Calculated properties

PBE run on Cd2HgZnSe4 [Cm], +1% biaxial strain in the (001) plane finished: longest distance from Hg to its first shell of neighbours = 2.723 Å, strain normal to the (001) plane = -1.155 %
PBEsol run on monoclinic Hg2BaSi2Se7 [Pc], biaxially strained by +3% in the (001) plane (remark: doubtful) finished: longest distance from Hg to its first shell of neighbours = 2.700 Å
PBE run on NiAg2Hg [C2/m], +1.6% biaxial strain in the (100) plane finished: longest distance from Hg to its first shell of neighbours = 3.032 Å, strain normal to the (100) plane = -1.909 %
PBEsol run on orthorhombic Hg5S2Se2Te [Imm2] finished: longest distance from Hg to its first shell of neighbours = 2.787 Å
PBEsol run on monoclinic Hg2P3Cl [C2/c], ε_[100] = -0.8%, uniaxial finished: longest distance from Hg to its first shell of neighbours = 2.463 Å, mean transverse strain = 0.323 %
r²SCAN run on monoclinic ordered Hg0.5Zn0.5S [Cm], ε_[010] = -3%, uniaxial finished: longest distance from Hg to its first shell of neighbours = 2.563 Å, mean transverse strain = 0.931 %